Simulation summary

Sn3Cl2Br4 in P-3m1 by TASK => hole conductivity effective mass (directional harmonic mean) 1.857 m_0, median energy of optical transitions 6.486 eV